{"compound": "amorphous mixed oxide of indium, gallium and zinc in the atomic proportions 3:1:1", "system": "O atom (of a hydroxyl; neighbours Zn at 2.02 Å (which has 4 O), In at 2.19 Å (6 O), In at 2.35 Å (6 O); H at 0.990 Å; 0.99 Å from the defect) at interstitial H (charge +1; as a hydroxyl; nearest metals Zn at 2.3 Å, In at 2.6 Å, In at 2.6 Å, In at 2.6 Å and In at 3.0 Å)", "method": "LAK ΔSCF on r2SCAN geometries", "remark": "a learned potential made the glass; the structure isn't a minimum in HSE06; includes a lasting rearrangement of the glass; without the cell's charged background, about 0.2 eV higher per unit of positive charge", "ΔEB(O 1s) with respect to the pristine-film O average [eV]": 2.02}
{"compound": "BP (F-43m) with Se replacing 1.56% of the P atoms (6.7×10²⁰ cm⁻³)", "system": "non-SOC calculation, ordered array of neutral impurities, host at its undoped r2SCAN lattice constants", "method": "LAK on r2SCAN geometries", "remark": "the same calculation in HSE06 missed its lab check", "Fermi level relative to the valence band maximum [eV]": 1.926, "electron optical mass [m_e]": 0.387, "ħω_p [eV]": 1.54}
{"compound": "clean alpha-Al₂O₃ (0001)", "system": "band of the Al-N stretch of N bonded to Al and two C (mixed with the motion of the slab's own bonds; symmetric N-C stretch of CH3 bonded to N; one mode per cell) at the reacting site after the step SiMe2(NMe2)2 → SiMe2(NMe2)* + NMe2*, 1.4 nm² supercell", "method": "rev-vdW-DF2", "remark": "such values missed their lab check in r2SCAN+rVV10; other bonds also changed, which the equation doesn't show; the product may have lower forms; less sure, as it couples to atoms that were held", "vibrational frequency in the harmonic approximation [1/cm]": 636}
{"compound": "polar-oriented GaN with SiO₂ overlayers", "system": "N atom (bonded to 1 Si at 1.77 Å and 3 Ga at 1.93 to 2.00 Å; bonded to the added Si; 1.6 Å into the GaN from the interface at the Ga face (0001) of GaN) at a Ga dangling bond (backed by three N) with Si in place of the Ga (charge +1; spin moment 1 μB; 0.9 Å into the GaN from the interface at the Ga face (0001) of GaN) in a stack", "method": "PBEsol ΔSCF on HSE06 geometries", "remark": "atoms' shifts narrowly missed their lab check; one small model of the interface; the mean of any spin-split line", "ΔBE(N 1s) vs. the interior average of defect-free GaN [eV]": 0.56}
{"compound": "bare bixbyite In2O3(111)", "system": "C atom (bonded to O and 2 C, and to O of the surface) of intact adsorbed acetylacetone (enol), coverage 0.56 per nm²", "method": "r2SCAN ΔSCF on r2SCAN+rVV10 geometries", "remark": "not checked against measurements; at best metastable, as a reacted form is lower", "C 1s binding energy shift vs. gas-phase acetylacetone (reference C bonded to O and 2 C, bond lengths to non-H atoms 1.31, 1.38 and 1.49 Å) [eV]": -0.04, "initial-state part of the C 1s shift (relative to C bonded to O and 2 C in gaseous Hacac, 1.31, 1.38 and 1.49 Å from its heavy neighbours) [eV]": 1.06, "final-state (screening) part of the C 1s shift (relative to C bonded to O and 2 C in gaseous Hacac, 1.31, 1.38 and 1.49 Å from its heavy neighbours) [eV]": -1.10}
{"compound": "the reaction Hf(NH3)F3* → Hf(NH2)F3* + H* on Hf/N-terminated HfN(100)", "method": "rev-vdW-DF2", "remark": "this method missed its lab check; the barrier may be too low, as DFT didn't follow the whole path", "intrinsic activation energy of the surface step, from the adsorbed reactant [eV]": 0.11}
{"compound": "monoclinic HfO2", "space_group": "P21/c", "system": "Sc on Hf's site next to Sc on Hf's site, charge -1, spin 1/2, about C1 symmetry, nucleus: O with 3 Hf at 2.04 to 2.18 Å, 2.71 Å from the atom with the most spin", "method": "DFT-HSE06", "remark": "this charge is never the stable one", "isotropic ¹⁷O HFCC [MHz]": -10.8, "anisotropic part b of the ¹⁷O hyperfine interaction (A∥ = a_iso + 2b) [MHz]": -8.42, "Voronoi spin population of the atom [electrons]": 0.047, "s-projected spin magnetization within the atom's PAW sphere [electrons]": 0.002, "p contribution to the site's PAW-sphere spin magnetisation [electrons]": 0.043}
{"compound": "amorphous mixed oxide of indium, gallium and zinc in the atomic proportions 5:1:6", "system": "In atom (bonded to 6 O at 2.07 to 2.58 Å), non-defective cell, melt-quench realization 6", "method": "r2SCAN with semicore states", "remark": "such values missed their lab check, which had only other elements; a learned potential made the glass", "C_Q(¹¹⁵In) [MHz]": 271}
{"compound": "atomic Cl adsorbed on Co/Si-terminated CoSi(100) precovered with 4.3 PF3 per nm²", "system": "1.17 nm² cell", "method": "rev-vdW-DF2", "minimum adsorbate–surface Cl–Si distance [Å]": 2.21, "minimum adsorbate–surface Cl–Co distance [Å]": 2.38}
{"compound": "monoclinic (P21/c) HfO2 with Eu on 18.8% of the cation sites and compensating vacancies on 4.69% of the O sites", "system": "stress-free, one quasi-random Hf26Eu6O61 cell", "method": "r2SCAN+rVV10", "remark": "not checked against measurements", "mean electronic dielectric constant": 4.44}
{"compound": "gaseous YBr2", "system": "name: yttrium dibromide", "method": "binary-encounter-Bethe (BEB) theory on G0W0 levels//ωB97X-D3(BJ)", "remark": "not checked against measurements", "total electron impact ionisation cross-section at 8 eV [Å²]": 0.328, "total electron impact ionisation cross-section at 10 eV [Å²]": 0.823, "total electron impact ionisation cross-section at 12 eV [Å²]": 2.04, "total electron impact ionisation cross-section at 15 eV [Å²]": 4.91, "total electron impact ionisation cross-section at 20 eV [Å²]": 8.39, "total electron impact ionisation cross-section at 30 eV [Å²]": 12.0}
{"compound": "Au/Ag(111) (single adatom, 1.5% biaxial tensile strain)", "method": "transition-state theory on r2SCAN+rVV10", "remark": "not checked against measurements", "site-to-site jump frequency per path along the easiest direction at 25 °C [s⁻¹]": 4.3e+10}
{"compound": "the reaction Si2Cl6* → SiCl2SiCl3* + Cl* on Mo/Si-terminated tetragonal MoSi2(110)", "method": "r2SCAN+rVV10//rev-vdW-DF2", "remark": "not checked against measurements", "reaction energy relative to isolated adsorbed species, without coadsorbate interactions [eV]": -0.94}
{"compound": "reaction NbI₅(g) + SiH₂Cl₂(g) → Nb(SiHCl₂)I₄(g) + HI(g)", "method": "r2SCAN-D4//ωB97X-D3(BJ)", "remark": "not checked against measurements; an atom bridges the metal and another atom in the product", "ΔH_rxn at 298 K [kJ/mol]": 85.4}
{"compound": "AlN (aluminium nitride)", "system": "pair made of a B-on-Al substitution and an Y-on-Al substitution, charge 0, Cs symmetry, local vibrational mode: the highest of 3, mainly a stretch of N-B", "method": "DFT-r2SCAN", "proportion of the vibrational mode's kinetic energy localised on the boron of the defect": 0.61, "modal KE fraction (N neighbour, 1.47 Å from defect B)": 0.30, "tilt of the defect B atom's oscillation direction away from the c-axis [°]": 10}
{"compound": "NH2 adsorbed on Rh(111) precovered with 11.9 O per nm²", "system": "1.01 nm² cell", "method": "rev-vdW-DF2", "remark": "this method missed its lab check on clean surfaces", "E_f (vs. NH₃(g), H₂(g)) [eV]": 0.17, "weakening of adsorption relative to the clean surface (positive if weaker) [eV]": 0.65}
{"compound": "Sb2Te3", "system": "recoiling Te atom, tetradymite structure, bonded to 6 Sb, 140-atom cell at 0 K, at r2SCAN+rVV10's lattice, kicked along [0.66 -1 0.34 -0.02], 48° from pointing at a bonded neighbour, on a line that passes 0.9 Å from the Te atom 4.2 Å ahead, one trajectory after a recoil of 15.7 eV", "method": "PBEsol on r2SCAN geometries", "remark": "not checked against measurements", "trajectory's peak potential energy above that of the defect-free crystal [eV]": 10.36}
{"compound": "amorphous In-Ga-Zn oxide (In:Ga:Zn = 2:1:2)", "system": "Zn atom (bonded to 3 O; to 4 O without the defect; 2.34 Å from the defect) at an O vacancy holding two H (charge +2; as one H on metal and a hydroxyl; the missing O was bonded to 2 In and 1 Zn; nearest metals In at 1.8 Å, Zn at 2.5 Å, Zn at 2.7 Å, In at 2.8 Å and Zn at 3.2 Å)", "method": "DFT-r2SCAN", "remark": "such values missed their lab check; a learned potential made the glass; the structure isn't a minimum in HSE06; includes a lasting rearrangement of the glass", "⁶⁷Zn quadrupole coupling constant (C_Q) [MHz]": 51.3, "ηQ": 0.35}
{"compound": "Sn/RuAl(110) (single adatom, bare surface)", "method": "rev-vdW-DF2", "nearest-neighbour distance to Ru at the preferred adsorption site [Å]": 2.62, "adsorption height at the most stable site, measured from the clean surface's topmost atom [Å]": 2.12, "net atomic charge from Bader analysis at the most stable site [e]": 0.28, "abs(μ_spin) on the adatom (Hirshfeld, lowest site) [Bohr magnetons]": 0.00}
{"compound": "Si(100)-(2×1), with one Cl on each dimer atom", "system": "etch step (*Ge)(*Si)SiCl2 + Cl(g) → (*Ge)SiCl3 + *Si• (Cl• breaking the Si-Si back bond; once the site has reacted with 1 Cl2; Ge in place of one of the site's Si neighbours), 1.18 nm² cell", "method": "HSE06-D3(BJ)//r2SCAN+rVV10", "remark": "includes the strain of a crowded layer; its k-points omit Γ, so the gap may be too wide", "calculated gap between the highest occupied and lowest unoccupied levels of the thin slab before reaction, including surface states [eV]": 1.93, "HOMO level of the slab before the etch step (E_vac = 0) [eV]": -6.38, "lowest unoccupied orbital energy of the initial slab on the absolute vacuum scale [eV]": -4.45}
{"compound": "amorphous Ga-Zn oxide (Ga:Zn = 1:5)", "system": "Zn atom (bonded to 4 O; 3.16 Å from the defect) at an O vacancy (charge 0; the missing O was bonded to 4 Zn; nearest metals Zn at 1.6 Å, Zn at 1.7 Å, Zn at 1.9 Å, Zn at 2.4 Å and Zn at 3.1 Å)", "method": "DFT-r2SCAN", "remark": "such values missed their lab check; a learned potential made the glass; the sign means little, as η is near 1", "⁶⁷Zn quadrupole coupling constant (C_Q) [MHz]": -17.1, "ηQ": 0.97}
{"compound": "otherwise bare InP(110)", "system": "reaction H2(g) + CH3* → H* + CH4(g) (exchange with a surface group; the molecule's H atom bonds to the surface group's C atom, and the rest of the molecule stays on the surface) at a surface In atom, H* on an P next to the site, 1.47 nm² cell", "method": "r2SCAN+rVV10", "d(H–C) at the TS (bond formed) [Å]": 1.47, "d(H–H) at the TS (bond cleaved) [Å]": 0.99, "TS bond length of the In–C bond that is cleaved [Å]": 2.38, "lower bound on ν‡ (imaginary mode, absolute value) [1/cm]": 1089}
{"compound": "β-Si3N4(0001) with 6.0 NH2 and 6.0 NH per nm²", "system": "band of the antisymmetric N-H stretch of weakly hydrogen-bonded NH2 bonded to Hf and Si (one mode per cell) at the reacting site before the step N-Hf(NH2)(NEtMe)2* + NH3 → N-Hf(NH2)2(NEtMe)* + HNEtMe (earlier: Hf(NEtMe)4 binds at N-H and loses NEtMe as HNEtMe, then NH3 replaces the grafted group's NEtMe with NH2, releasing HNEtMe), 1.5 nm² cell", "method": "r2SCAN+rVV10", "remark": "not checked against measurements", "absolute IR intensity A per cell (E-field perpendicular to the surface) [km/mol]": 0.2}
{"compound": "amorphous Ga-Zn-O with Ga:Zn = 1:1", "system": "Zn atom (bonded to 4 O; 3.57 Å from the defect) at interstitial H (charge -1; as a hydroxyl; nearest metals Zn at 2.2 Å, Zn at 2.3 Å, Ga at 2.4 Å, Ga at 2.5 Å and Zn at 2.6 Å)", "method": "DFT-r2SCAN", "remark": "such values missed their lab check; a learned potential made the glass; metals trap two of the electrons; includes a lasting rearrangement of the glass", "⁶⁷Zn quadrupole coupling constant (C_Q) [MHz]": 40.8, "ηQ": 0.13}
{"compound": "hydroxylated α-cristobalite SiO₂(101) with 4.9 single silanols per nm²", "system": "reaction O-SbBr2* + H2O → O-SbBr(OH)* + HBr (co-reactant's ligand exchange; following O-H* + SbBr3 → O-SbBr2* + HBr; the grafted Sb is bonded to one O of the surface), surface cell area 1.63 nm²", "method": "ωB97M-V//r2SCAN+rVV10", "remark": "not checked against measurements", "energy of adsorption before reaction, with negative values for bound states [eV]": -0.67, "reaction energy ΔE, separated reactants → separated products [eV]": 0.54, "energy of the adsorbed products relative to the separated reactants, before desorption [eV]": 0.27, "ΔE_des of the gaseous product [eV]": 0.27}
{"compound": "hydrogen interstitial near the interface between orthorhombic HfO₂(100) and amorphous SiO₂", "system": "4.0 Å on the HfO₂ (orthorhombic) side of interface 2, bonded to 1 oxygen at charge +1 but to 3 hafnium at charge -2", "method": "DFT-r2SCAN", "remark": "one site in one model; a metastable level in HSE06; the H stays a proton, with its electrons on the stack's own atoms; the same calculation in HSE06 missed its lab check", "position of the +1/0 level above the valence-band top of orthorhombic HfO₂ [eV]": 4.39, "position of the 0/-1 level above the valence-band top of orthorhombic HfO₂ [eV]": 1.53}
{"compound": "gold interstitial in amorphous Al₂O₃", "system": "charge state q = +1, lowest-energy site per supercell, averaged over supercells", "method": "DFT-r2SCAN", "remark": "this method missed its lab check; a learned potential made the glass", "distance from Au to its nearest neighbor [Å]": 2.06}
{"compound": "amorphous In-Zn oxide (In:Zn = 1:3)", "system": "Zn atom (bonded to 4 O; 3.87 Å from the defect) at an O vacancy with one H 2.4 Å away (charge -1; as H on metal; the missing O was bonded to 1 In and 3 Zn; the metals nearest to the vacant site are In at 1.7 Å, Zn at 1.8 Å, Zn at 2.0 Å, Zn at 2.3 Å and In at 3.3 Å)", "method": "LAK on r2SCAN geometries", "remark": "such values missed their lab check; a learned potential made the glass; it may ionize in a larger cell; metals trap two of the electrons, and in HSE06 such forms are almost never as stable as charge +1", "⁶⁷Zn quadrupole coupling constant (C_Q) [MHz]": 15.4}
{"compound": "amorphous In-Zn-O with In:Zn = 5:1", "system": "O atom (bonded to 3 In at 2.07 to 2.15 Å), non-defective cell, melt-quench realization 6", "method": "LAK on r2SCAN geometries", "remark": "such values missed their lab check; a learned potential made the glass", "NQCC C_Q for ¹⁷O [MHz]": 3.68}
{"compound": "C (carbon)", "space_group": "No. 227", "system": "Sn–vacancy pair, minimum-energy configuration at every charge state", "method": "DD-r2SCAN", "transition level ε(-2/-1) measured from the VBM [eV]": 3.23, "∂(ε(-1/-2) − E_VBM)/∂P [meV/GPa]": 4, "∂(E_CBM − ε(-1/-2))/∂P [meV/GPa]": 2}
{"compound": "TaC (tantalum(IV) carbide)", "space_group": "No. 225", "system": "Br bound to the Ta vacancy, Br environment: 5 Ta + 9 C, off-lattice host C", "method": "r2SCAN+rVV10 on rescaled r2SCAN geometries", "remark": "not checked against measurements; the small cell strains the interstitial, raising its energy", "vacancy trapping energy of interstitial bromine neglecting zero-point energy (positive when trapping is favorable) [eV]": 5.03, "vacancy trap binding energy for the bromine interstitial (attraction positive, r2SCAN ZPVE included) [eV]": 5.04}
{"compound": "thermal ALD of NiSi on Ni/Si-terminated NiSi(111) using NiCl₂(tmeda) followed by SiH₃N(CH₃)₂", "system": "doses: 10 Pa for 2 s then 100 Pa for 10 s, with 5 s purges, tmeda: tetramethylethylenediamine", "method": "a mean-field microkinetic model on r2SCAN+rVV10//rev-vdW-DF2 (worse than guessing on published processes)", "remark": "this model missed its lab check; growth from the precursor alone may be false; the model has no sink for the precursor's carbon, so any that stays limits growth; some by-products' volatility is assumed; the precursor may be bound too weakly, as this method favours another spin; self-limited growth, off the film's composition, with solid C favoured; not yet steady", "net growth per cycle (GPC) of Ni at 200 °C [atoms/nm²]": 0.30, "net growth per cycle (GPC) of Si at 200 °C [atoms/nm²]": 0.59}